Computed values

At the DFT-r2SCAN level, a P_Al center in α-Al2O3 (in the q = -2 charge state) (remark: such values missed their lab check, which had only other elements) shows an initial-state ΔBE(Al 2p) vs. defect-free crystal (single atom at r = 2.5 Å from defect center) of -0.47 eV, an initial-state ΔEB(Al 2p) w.r.t. perfect crystal (avg. of 2 atoms at r = 3.0 Å from defect center, lower-valued of 2 site types at this r) of -0.77 eV, an average initial-state Al 2p core-level shift (CLS, binding-energy scale) from pristine bulk for 3 atoms in the shell 3.0 Å from the defect center, higher in value of the shell's 2 environments of -0.58 eV and an initial-state ΔBE(Al 2p) vs. defect-free crystal (single atom at r = 3.3 Å from defect center) of -1.34 eV.
At the DD-RSH-CAM level, a N_i center in ZnInGaO4 (R3m) shows a N–O nearest-neighbour bond length for charge +3 of 1.21 angstrom, a N–O nearest-neighbour bond length for charge +2 of 1.31 angstrom, a N–O nearest-neighbour bond length for charge +1 of 1.23 angstrom and a N–O nearest-neighbour bond length for charge 0 of 1.32 angstrom.
At the transition-state theory on rev-vdW-DF2//r2SCAN+rVV10 level, the etch step (*O)2SiF2 + PF3(g) → (*O)SiF3 + *OPF2 (PF3 breaking the Si-O back bond; once the site has reacted with 1 HF) on SiO2(101) surface in the α-cristobalite phase with a silanol number of 4.9 OH/nm² (single silanols) (supercell cross-section 1.63 nm²) (remark: r2SCAN+rVV10 missed its lab check on barriers) shows a log10 of the elementary-step rate per free surface site in s⁻¹ from the gas at p = 1 Torr and T = 25 °C of -27.1, a log10 of the elementary-step rate per free surface site in s⁻¹ from the gas at p = 1 Torr and T = 250 °C of -15.4, a log10 of the elementary-step rate per free surface site in s⁻¹ from the gas at p = 1 Torr and T = 600 °C of -9.0, a common logarithm of the rate coefficient in s⁻¹ for crossing the barrier from the adsorbed state at 25 °C of -19.9, a common logarithm of the rate coefficient in s⁻¹ for crossing the barrier from the adsorbed state at 250 °C of -6.9 and a common logarithm of the rate coefficient in s⁻¹ for crossing the barrier from the adsorbed state at 600 °C of -0.1.
According to optB88-vdW//rev-vdW-DF2, AlF3* on Al-terminated Al3Ti(110) (remark: the same calculation in rev-vdW-DF2 missed its lab check) has an adsorption energy (negative values indicate binding) of -2.16 eV and a reaction energy of formation from solid aluminum, gaseous HF and gaseous H2 of -6.23 eV.